Computed values

Cs2Na2HfTe4 (C222) | PBEsol | mh* (harmonic average over directions) 0.855 mₑ
MoW4 (Fmmm), under uniaxial strain of +1.6% in the [010] direction | HSE06 | volume 15.9 Å³ per atom
SrCuSeF (P4/nmm) | r2SCAN | lowest zone-centre optic mode frequency (negative when imaginary) 40.81 cm⁻¹
AlIn4N5 (R3m) | GW (G₀W₀@r2SCAN) | calculated min. direct gap 0.669 eV